{"compound": "MgCd₄Se₂Te₃", "space_group": "I-4m2, tetragonal", "method": "DFT (LDA)", "volume [Å³ per atom]": 30.7}